Computed values

Si2OSe3 (P-4n2, #118); DFT-r2SCAN; shear modulus: 19 GPa; Young's modulus: 42 GPa
sodium beryllium zinc phosphide (Na3BeZn2P3) (Cmcm, #63), (112) surface; DFT-r2SCAN; surface energy: 0.7 J/m2
Ti7Pd11In2 (P4/mmm); DFT-r2SCAN; bulk modulus: 157 GPa
MnGeO4 (Pnma); r2SCAN+rVV10; density: 5.57 g/cm³; energy above competing phases: 16 meV/atom; cohesive energy: 5.13 eV/atom
ordered Hf0.5Zr0.5O2 (P2/c, #13); DFT-r2SCAN; mean surface energy of the equilibrium shape: 1.45 J/m²; share of the equilibrium shape on its main form of face: 23 %; flatness of the equilibrium shape: 1.1; elongation of the equilibrium shape: 1.05; sphericity of the equilibrium shape: 0.95; formation energy of a 5 nm particle: -3.597 eV per atom
ordered Mg0.25Cd0.75S (Cmcm, #63); r2SCAN+rVV10; net moment: 0.0 μB/atom
tricopper arsenide (P63cm, #185); r2SCAN+rVV10; density: 8.38 g/cm³; energy above competing phases: 63 meV/atom; cohesive energy: 3.80 eV/atom; states at Fermi level: 0.20 per eV per atom; vs experimental value: Cu3As (hexagonal): density = 8 g/cm³
Fe-Co-Ni-Al compound Fe2Co4NiAl3 (R-3m, #166); DFT-r2SCAN; shear modulus: 117 GPa; Young's modulus: 292 GPa
NiMnO3 (R3c); DFT-HSE06; net moment: 0.2 μB/atom; vs experimental value: NiMnO3 (ilmenite, R-3): saturation moment per atom = 0.14 μB (approximate, per formula unit)
RuNbO4 (I41md); DFT-r2SCAN; volume: 11 Å³/atom
Ta-Mn-Ga-Al compound TaMnGa2Al4 (P4/mmm, #123); DFT-r2SCAN; volume: 15 Å³/atom
lanthanum platinum oxide (La4Pt6O19) (I23, #197); DFT-r2SCAN; net moment: 0.1 μB/atom
Ce7Y2Pt2Pa2O24 (Immm, #71); DFT-r2SCAN; calculated band gap: 1.3 eV
Ti-Mn-Cu-Zn compound Ti2MnCu2Zn2 (I4/mmm, #139), (001) surface, slab: large; DFT-r2SCAN; adsorption energy of H by r2SCAN: -0.02 eV
titanium silver carbide (Ti2AgC) (R-3m, #166); DFT-r2SCAN; energy of formation: -0.5 eV/atom
CuZnAl2Si3BN8 (P-4), Fe on Al's site; derived from HSE06, and from the study of a defect (r2SCAN, against HSE06's band edges); distance of Fe's acceptor level from the nearer band edge: 1.52 eV
LiBa2HgPSF2 (P2221); DFT-r2SCAN; shear modulus: 25 GPa; Young's modulus: 65 GPa
NaSrAlH2F4 (P321, #150); DFT-HSE06; calculated least direct gap: 4.80 eV; calculated band gap with spin-orbit coupling: 4.80 eV
cobalt aluminum oxide (Co7Al22O40) (C2, #5); DFT-r2SCAN; energy of formation: -2.9 eV/atom
fluorite-type cobalt disilicide, (111) surface; DFT-r2SCAN (remark: on (111), O next to Si, H to Co and Si); energy of H2O's fragments side by side in r2SCAN: -1.36 eV
Co7AuAs16O48 (C2/m); DFT-HSE06 (remark: the magnetic order is undecided); largest atomic moment: 2.69 μB; magnetisation: 0.03 T; lead of parallel spins over the best other order: -7 meV per magnetic atom
Ba5Nb2O9(O2) (C2/c); DFT-r2SCAN; electronic permittivity by r2SCAN: 4.03
yttrium rhodium silicide (YRh3Si7) (R-3c, #167); DFT-r2SCAN; net moment: 0.0 μB/atom
Mg4Ag3Tl (P4/mmm); DFT-r2SCAN; net moment: 0.0 μB/atom